[DFT (PBE)] HfLa4O12Zr2 in R-3, -1% strain applied along the [11-20] axis: conduction-band effective mass = 1.32 m_0
[revPBE] La8N4Se3Te3 in Pm: conduction-band effective mass = 0.71 m_0
[rev-vdW-DF2] ordered W0.5Mo0.5Te2 in P-3m1, (0001) in-plane biaxial strain of +1.5% (remark: doubtful): conduction-band effective mass = 0.54 m_0
[DFT (PBE)] Sc2Al3BN6 in P3m1: conduction-band effective mass = 0.69 m_0
[DFT (PBEsol)] BaGeHfO6Sr in F-43m (remark: doubtful): conduction-band effective mass = 0.45 m_0
[GLLB-SC] GeO4Pb3 in Cm, 3 GPa: conduction-band effective mass = 0.32 m_0
[DFT (PBE)] magnesium oxide (MgO) in P42/mnm, -1% strain applied along the [001] axis: conduction-band effective mass = 0.36 m_0
[DFT (PBEsol)] SrGeO3 in R32, at 20 GPa: conduction-band effective mass = 0.38 m_0
[SCAN] Li4O8SeTe in Amm2, (001) in-plane biaxial strain of -3%: conduction-band effective mass = 0.70 m_0
[DFT (PBEsol)] Al2BaO6Sn in R32: conduction-band effective mass = 0.19 m_0
[DFT (PBEsol)] GeO8Si2Zr in I-4, (001) in-plane biaxial strain of -0.75%: conduction-band effective mass = 0.43 m_0
[r2SCAN+D4] Al2AsInP2 in Cm (remark: doubtful): conduction-band effective mass = 0.33 m_0
[DFT (r2SCAN)] Al4GaIn7N12 in P3m1: conduction-band effective mass = 0.12 m_0
[DFT (r2SCAN)] Al2As5B2Ga in Imm2, -1% strain applied along the [100] axis: conduction-band effective mass = 0.35 m_0
[PBE+D3(BJ)] AgBr4Sc in P2/m (remark: doubtful): conduction-band effective mass = 1.51 m_0
[DFT (LDA)] WAs2O7 in P21/c, +2.4% biaxial strain in the (010) plane, other dimensions held: conduction-band effective mass = 1.04 m_0
[DFT (r2SCAN)] Ga2InO6Y in P-3m1: conduction-band effective mass = 0.32 m_0
[DFT (PBEsol)] AlLa2O6Sc in I4/m, (100) in-plane biaxial strain of +0.5%: conduction-band effective mass = 0.68 m_0
[DFT (r2SCAN)] titanium orthosilicate (TiSiO4) in Cmmm: conduction-band effective mass = 0.91 m_0
[DFT (r2SCAN)] Cl6NaRb2Sb in Fm-3m: conduction-band effective mass = 0.59 m_0
[DFT (PBEsol)] AlGaInP3 in Imm2, (001) in-plane biaxial strain of +2%: conduction-band effective mass = 0.16 m_0
[DFT (LDA)] Ge2O5Zn in P-1: conduction-band effective mass = 0.25 m_0
[DFT (PBEsol)] SrAl2TiO6 in P4/mmm: conduction-band effective mass = 0.86 m_0
[DFT (LDA)] AlCu2InO4 in C2/m: conduction-band effective mass = 0.51 m_0